Calculations on TaGeSb in P4/nmm with RPA@r²SCAN yield a ΔH<sub>f</sub> of -0.28 eV per atom.

Calculations on Fe<sub>2</sub>NiPt in P4/mmm with SevenNet-0 (machine-learned potential) (remark: without LO-TO splitting) yield an ω<sub>max</sub>(Γ) of 211 1/cm.